Computed values

compound  symmetry  system  method  result  measured
orthorhombic Al2MgS4  Imma, #74  -  r2SCAN  formation energy from the elements -1.4 eV atom⁻¹  -
rhombohedral GaZnYCaAs2O2  R3m, #160  -  r²SCAN+rVV10  formation energy from the elements -1.9 eV atom⁻¹  -
Sn2Se3  R-3  -  r2SCAN  average volume per atom 29 Å^3/atom  -
cubic Sn2LiS4  Fd-3m, #227  -  r²SCAN+rVV10  a-axis plasma energy ħω_p 3.23 eV; ωp,b 3.23 eV; plasma frequency ωp along c 3.23 eV; max. eigenvalue of the ωp tensor 3.23 eV  -
tetragonal Ti4ScC4O(001) surface  P42/m, #84  -  r2SCAN  workfunction 3.7 eV  -
trigonal Cu2YGdO4  P-3m1, #164  -  r2SCAN  density 5.80 g cm⁻³; decomposition energy (negative if stable) 23 meV per atom; cohesive energy (E_coh) 5.95 eV atom⁻¹  -
triclinic Ca3SrSb4S8F4  P1, #1  -  r²SCAN+rVV10  decomposition energy (negative if stable) 3 meV per atom  -
tetragonal MnCdO2  I-42d, #122  -  r²SCAN+U  formation energy from the elements -1.6 eV atom⁻¹  -
tetragonal Sn2Ti5H8(001) surface  P4/mmm, #123  -  r2SCAN  γ_surf 0.8 J/m^2  -
trigonal Mo2SeS3  P3m1, #156  -  a model fitted to full electron-phonon transport (PBEsol, on bands fitted to HSE06's)  optimal orientation-averaged p-type S²σ from a model fitted to full e-ph matrix elements 18 μW/(cm K²)  -
Ge5S6  C2/m  -  HSE06  computed direct band gap 1.47 eV; computed band gap including spin-orbit coupling 1.38 eV  -
trigonal AlNb3Ti2  P-3m1, #164  -  r2SCAN  density 6.51 g cm⁻³; decomposition energy (negative if stable) 52 meV per atom; cohesive energy (E_coh) 5.52 eV atom⁻¹; total density of states (TDOS) at EF 0.87 per eV per atom  -
trigonal Cu2Mg2Ca3As4(0001) surface  P-3m1, #164  -  r2SCAN  ionisation energy 2.5 eV  -
alpha-Cr2O3  -  -  HSE06, on the structure from r²SCAN+U, of the electrons alone, at long wavelengths  n 2.293; birefringence magnitude 0.039  refractive index = 2.5 (at 589.3 nm, 293 K)
w-BAs  -  temperature: 300  r²SCAN+rVV10  lattice thermal conductivity along [001] at 300 K obtained by solving the BTE with r2SCAN force constants 872.95 W/m·K  BAs (zincblende, F-43m): thermal conductivity = 11.4 W/(cm K)
tetragonal GaLaO  P4/nmm, #129  -  r2SCAN  density 5.53 g cm⁻³; cohesive energy (E_coh) 5.37 eV atom⁻¹; total density of states (TDOS) at EF 0.335 per eV per atom  -